Within LDA on r²SCAN+rVV10 geometries, a free-standing HfO₂ slab (parent phase: polar orthorhombic Pca21, orientation: (101), cation layers: 12) (c-axis polarization, per 36 Å² cell: 1 extra OH⁻ on the positive side, 1 extra H⁺ on the negative side) (remark: not checked against measurements; the bare film is only metastable) is found to have an energy change from the bare film (per pair of charges put on the faces, taking up H2O, negative if favorable) of -4.325 eV.

the reaction NiCp2(g) + HCHO(g) → Ni(s) + 2 CpH(g) + CO(g) was studied in r²SCAN+rVV10//rev-vdW-DF2 (remark: this method missed its lab check, putting depositions too far uphill), where its electronic reaction energy equals -0.08 eV, its reaction free energy with each gas at 1 bar (200 °C) equals -0.83 eV, its reaction free energy with each gas at 1 bar (300 °C) equals -0.97 eV and its reaction free energy with each gas at 1 bar (400 °C) equals -1.12 eV.

Within PBEsol, randomly placed O atoms on N sites in Ta2N (P-3m1) (6.1 per 100 lattice sites, or 18% of the N sites) is found to have a root-mean-square displacement of the atoms from their lattice sites of 0.05 Å and a largest principal strain against the perfect crystal at equal volume (in any cell, uncertain by up to 2 points) of 1.3 %.

wurtzite ZnO:Ga with 12.5% cation-site substitution and 6.25% of cation sites vacant for charge compensation (fully relaxed, one Zn₃₉Ga₆O₄₈ SQS, lowest unconstrained polarization switching pathway found for 48 f.u.) was studied in r2SCAN (remark: not checked against measurements), where its switching barrier equals 48.5 meV per formula unit.

Within harmonic transition-state theory on RPBE//rev-vdW-DF2, dissociation of adsorbed CO into C* and O* on Ni/Si-terminated NiSi(111) precovered with 8.6 CO nm⁻² (periodic surface cell of 1.16 square nanometres) (remark: the barrier may be far too high, as the path may not begin at the reactant's lowest pose; the surface itself rearranges; the layer rearranges into a higher form than its reference, and a lower one may exist) is found to have a log10 of the reaction probability per collision from the gas (300 °C, if the layer doesn't block it) of -17.9.

Within r²SCAN+rVV10, a single Mn atom adsorbed on clean TiC(100) (no reaction with the surface) (remark: this method missed its lab check) is found to have a binding energy against the free atom (positive if bound) of 1.98 eV.

Within r²SCAN+rVV10, the reaction Hf(CO)* + CO(g) → Hf(CO)2* at a top Hf atom (originally bonded to 6 F; already out on the surface, 6.3 Å from its lattice site) on fluorinated m-HfO₂(1̄11), F areal density 18.3 × 10¹⁴ cm⁻² (1.31 nm² cell of a rebuilt version of the surface) (remark: not checked against measurements; a state may be metastable; the surface has many rebuilt forms, and lower ones may exist; the surface is metastable, as it has a lower form) is found to have a reaction energy of the ligand's uptake of -0.39 eV.

Mg on Al's site next to a vacancy of Al in wurtzite AlN (P63mc) (net spin 3 μB at charge -1 and 2 μB at charge -2) was studied in r2SCAN (remark: the spin is unsure; the pair isn't bound at some charges; from an extrapolated curve; such barriers missed their lab check, and real ones can be far lower), where its classical capture barrier from the configuration-coordinate curves (hole capture at charge -2) equals 0.91 eV.

A P interstitial (Pᵢ) in ordered Mg₀.₅Zn₀.₅O (Pmc2₁) (chemically ordered alloy) was studied in r2SCAN (remark: this charge state isn't settled), where its distance from the P atom to its nearest neighbour, O (charge +5) equals 1.53 Å, its distance from the P atom to its nearest neighbour, O (charge +3) equals 1.58 Å, its distance from the P atom to its nearest neighbour, O (charge +1) equals 1.58 Å, its distance from the P atom to its nearest neighbour, O (charge 0) equals 1.58 Å and its distance from the P atom to its nearest neighbour, O (charge -1) equals 1.71 Å.

Within PBEsol, Co substituting for Si at the Σ9 (221)[1-10] symmetric tilt grain boundary in fluorite CoSi2 (0.79 solute atoms per nm²) (remark: not checked against measurements; a lower, rearranged form isn't counted) is found to have a segregation energy from the same sort of site in bulk CoSi2 (negative if bound) (most stable site) of -1.15 eV.

Within r²SCAN+rVV10, the band of the C-H stretch of CH bonded to two C and Ru (4 modes per cell) at the reacting site after the step Si-H* + Ru(EtCp)(dmpd) → Si-Ru(EtCp)* + Hdmpd (dmpd = 2,4-dimethylpentadienyl) on Si(100)-(2×1):H with one H bonded to each Si of every dimer (slab model with a cell area of 1.2 nm²) (remark: the product may have lower forms) is found to have a harmonic wavenumber of the band's lowest mode of 3199 cm-1 and a harmonic wavenumber of the band's highest mode of 3227 cm-1.

Within DD-RSH-CAM, Mn on In's site in InAlP2 (P-4m2) (remark: less sure for a partly filled d or f shell; this method missed its lab check) is found to have a transition level above valence band (0/-1) of 0.42 eV and a transition level below conduction band (0/-1) of 1.96 eV.

solid In(C8H13O3)3 (C8H13O3 has SMILES CC([O-])=CC(=O)OC(C)(C)C) (molecular crystal, space group P21/c, 4 formula units per primitive cell, hypothetical packing copied from the Fe analogue) was studied in rev-vdW-DF2 (remark: this method missed its lab check on differences between like compounds; this functional's sublimation energies depend on the pseudopotentials), where its static sublimation energy (no vibrations) equals 163.3 kJ/mol, its sublimation enthalpy at 298 K (estimated as the static energy minus 2RT) equals 158.3 kJ/mol, its energy to separate the crystal into unrelaxed molecules equals 172.3 kJ/mol and its energy change of a free molecule on relaxing from its shape in the crystal equals -9.0 kJ/mol.

Within transition-state theory on r²SCAN+rVV10 with PBEsol's prefactor, a homoepitaxial Cu adatom at a close-packed step of Cu(100), Ru solute atoms sitting in every other site of the step edge (remark: this method missed its lab check on barriers; the added element's arrangement is assumed) is found to have a rate per path of hopping on the terrace (25 °C) of 78 s⁻¹, a rate per path of hopping on the terrace (100 °C) of 11000 s⁻¹, a rate per path of hopping on the terrace (250 °C) of 3e+06 s⁻¹ and a rate per path of hopping on the terrace (400 °C) of 6.9e+07 s⁻¹.

Within HSE06 on r²SCAN geometries, carborundum (P6₃mc) (6H, tensile loading ∥ [21̄1̄0], uniaxial stress state) (remark: the same calculation in r2SCAN missed its lab check) is found to have an ideal tensile strength (estimated at r2SCAN's peak strain) of 60.6 GPa.

Ge-doped orthorhombic Pbcn Hf₀.₇₅Zr₀.₂₅O₂ with 6.25% of cation sites doped (unstressed, disorder represented by a single Hf₂₃Zr₇Ge₂O₆₄ quasirandom cell) was studied in r²SCAN+rVV10, where its mean Bader charge of Ge equals 2.56 e, its mean Bader charge of Hf equals 2.74 e, its mean Bader charge of Zr equals 2.70 e and its mean Bader charge of O equals -1.36 e.

Within harmonic transition-state theory on optB88-vdW//rev-vdW-DF2, the reaction Rh(CH2CHCHCH2)(Cp)* → Rh(cyclo[CCHCHCHCH])(CH2CHCHCH2)* + H* on Rh(211) precovered with 7.9 O per nm² (1.78 nm² cell) (remark: the same calculation in rev-vdW-DF2 missed its lab check on clean surfaces' barriers; the surface itself rearranges; the layer rearranges into a higher form than its reference, and a lower one may exist; may be too fast, as any rise to the separated fragments isn't counted) is found to have a log10 of the forward rate constant in s⁻¹ (200 °C) of 5.0, a log10 of the forward rate constant in s⁻¹ (300 °C) of 6.5, a log10 of the forward rate constant in s⁻¹ (400 °C) of 7.5 and a log10 of the reaction probability per collision from the gas (300 °C, if the layer doesn't block it) of 0.0.

Within ωB97X-D3(BJ), the gas-phase protolysis MnCp2 + CH3SH → Mn(CH3S)Cp + CpH is found to have a Mn-S distance (new bond in the first product) of 2.26 Å, a Mn-S Mayer bond order (new bond in the first product) of 1.06, a Hirshfeld charge on the Mn in the first product of 0.38 e, a H-C distance (new bond in the second product) of 1.11 Å and a H-C Mayer bond order (new bond in the second product) of 0.92.

a bilayer of WSiGeN4 (N-Ge-N-W-N-Si-N from the bottom) on MoSi2N4 in AbBcBbA CaAbAaC stacking (site order bottom to top, uppercase = anion, coherently strained layers) was studied in HSE06 on r²SCAN+rVV10 geometries (remark: not checked against measurements), where its valence band maximum relative to the vacuum above (at Γ) equals -5.279 eV, its share of the valence band maximum on layer 1 from the bottom equals 86 %, its share of the valence band maximum on layer 2 from the bottom equals 14 %, its conduction band minimum relative to the vacuum above (at K) equals -3.146 eV, its share of the conduction band minimum on layer 1 from the bottom equals 100 % and its share of the conduction band minimum on layer 2 from the bottom equals 0.00 %.

the CCHCH₂CHC/Pt(111) adsorption system was studied in optB88-vdW//rev-vdW-DF2 (remark: the same calculation in rev-vdW-DF2 missed its lab check), where its formation energy (against CH4(g) and H2(g)) equals 4.58 eV.

A pair made of Ge-site P and a vacancy on the Si sublattice (P_Ge–V_Si) in zincblende Si₀.₅Ge₀.₅ (F4̄3m) (an ordered alloy, charge +1, C3v symmetry, local vibrational mode: the only one, 2-fold degenerate) was studied in r2SCAN, where its share of the mode's kinetic energy (on the defect's P) equals 0.41, its share of the mode's kinetic energy (on a Si 2.30 Å from the defect's P, the highest in share of 3 such) equals 0.17, its share of the mode's kinetic energy (on a Si 2.30 Å from the defect's P, the 2nd highest in share of 3 such) equals 0.17 and its share of the mode's kinetic energy (on a Si 2.30 Å from the defect's P, the 3rd highest in share of 3 such) equals 0.17.

Within B3LYP-D4/C-PCM, the second transition state in the aqueous oxidation of the Si-Ge bond of Si(OH)3-GeH3 (a cluster model of SiGe) by peracetic acid with HF (3 further explicit waters, etchant at 1 mol/L, its parts already together, multistep oxidation; at this point: Ge-O forms, Si-Ge breaks and O-O breaks) is found to have a Si-Ge distance (bond to the leaving group) of 2.485 Å and a magnitude of the imaginary frequency of 434 cm-1.

The band of the Hf-O stretch of OH bonded to Hf (mixed with the bend of OH bonded to Hf; the 3rd highest in wavenumber of 3 such; 2 modes per cell) at the reacting site before the step Hf-O-H* + SiCl4 → Hf-O-SiCl3* + HCl (earlier: HfCl4 binds at O-H and loses Cl as HCl, then H2O replaces the grafted group's Cl with OH, releasing HCl (three times)) on (101)-oriented alpha-cristobalite SiO₂ with 4.9 Q3 Si-OH surface sites per nm² (slab model with a cell area of 1.6 nm²) was studied in rev-vdW-DF2, where its mean length of the stretching bonds equals 2.028 Å.

Within r²SCAN+rVV10, the reaction SiHCl3(g) → SiHCl2* + Cl* (dissociative adsorption; SiHCl2 goes to the Ge atom and Cl to the Sn atom) at the two atoms of one dimer (bare Ge and bare Sn) on otherwise H-terminated Ge(001)-(2×1) (2.56 nm² simulation cell) is found to have a zero-point correction to the activation barrier (from the adsorbed state) of -0.02 eV, a zero-point correction to the transition-state energy (relative to the separated reactants) of -0.01 eV, a zero-point correction to the adsorption energy before reaction of 0.01 eV and a zero-point correction to the reaction energy (from the separated reactants to the product) of 0.01 eV.

Within rev-vdW-DF2, CNH adsorbed on Si-terminated IrSi(011) (axes b < a < c) precovered with 15.3 Si per nm² (periodic surface cell of 1.57 square nanometres) (remark: the surface itself rearranges; an adsorbed state may be short-lived; the layer is metastable) is found to have a net Bader charge on the adsorbate of -1.90 e, a work function change on adsorption of -0.09 eV and a highest harmonic wavenumber of the adsorbate of 3263 cm-1.

a Ga-site vacancy close to the HfO₂/GaN(0001) interface (3.5 Å into the GaN from interface 1 (Ga-face (0001) GaN against HfO₂), site bonded to 4 N) was studied in HISS (remark: one site in one model; the defect moves or rebonds away from this site; includes a wider rearrangement of the stack; not converged with the cell's size; an unsure charge correction; the same calculation in HSE06 missed its lab check), where its effective correlation energy U (charge +3) equals 1.00 eV.

Within r²SCAN on HSE06 geometries, a pair made of O-site C and Al-site Ge (C_O–Ge_Al) in α-aluminum(III) oxide (R3̄c) (charge 0, spin 1/2, about C1 symmetry, nucleus: Ge with 1 C at 1.83 Å and 5 O at 1.88 to 2.09 Å, part of the defect, 1.83 Å from the atom with the most spin) is found to have a quadrupole coupling eQVzz/h of ⁷³Ge of 78.9 MHz and a net spin on the atom (in its Voronoi cell) of 0.009 electrons.

Within HSE06 on r²SCAN geometries, an O atom (bonded to 4 In; 2.97 Å from the defect) at an O vacancy holding one H (charge -1; as H on metal; the missing O was bonded to 2 In and 1 Ga; nearest metals Ga at 1.6 Å, In at 1.9 Å, In at 2.4 Å, In at 3.1 Å and Ga at 3.1 Å) in a-In-Ga-O (cation ratio In:Ga = 2:1) (remark: such values missed their lab check; a learned potential made the glass; metals trap two of the electrons, and in HSE06 such forms are almost never as stable as charge +1) is found to have a quadrupole coupling C_Q of ¹⁷O of 2.57 MHz.

The removal of one surface atom as TiF4(g) on tetragonal SrTiO₃(001) with SrO termination, initially bare, after exchange of 9.9 O/nm², each for 2 F (in-plane supercell area: 1.21 nm2) was studied in HSE06//r²SCAN+rVV10 (remark: not checked against measurements; a rebuilt layer, which a real surface needn't reach; an upper bound), where its removal energy (at the easiest site found, with any ligands taken from the surface) equals 5.16 eV.

Ta_i in amorphous Ru₇₂B₂₈ (relaxed from the largest voids, site-averaged) was studied in PBEsol on r²SCAN geometries (remark: not checked against measurements; a learned potential made the glass; other atoms move most in some hops; some hops end in hardly any well), where its solution energy at the easiest hop's saddle (against bulk Ta) equals 2.15 eV.

Within r²SCAN-D4/SMD//B3LYP-D4, the reaction in water in which HF, acting with HCl, cleaves the Si–O bond of a Si(OSiH₃)(OH)₂-OH cluster used to model SiO₂ (with 3 extra water molecules treated explicitly, 1 mol L⁻¹ preassembled etchant, via an associative pathway) (remark: this method missed its lab check) is found to have a Gibbs energy barrier at 25 °C (largest rise from the reactants or any minimum reached first) of 52.4 kJ/mol and a log10 of the Eyring rate per bond in s⁻¹ (25 °C, 1 mol/L of preassociated etchant) of 3.6.

Within HSE06 ΔSCF on r²SCAN+rVV10 geometries, a surface In atom (bonded to 5 O, and to Cl of the adsorbate; 0.9 Å below the adsorbate-free surface's top heavy atom; one of 2 alike) beside reacted Cl2 (split into Cl (on O) and Cl (on In)) on bare bixbyite In2O3(111) (coverage 0.56 per nm²) (remark: its lab check passed, but had no case like this; other products may be lower) is found to have a core-level In 3d5/2 binding-energy shift (relative to the substrate's own line) of 0.23 eV.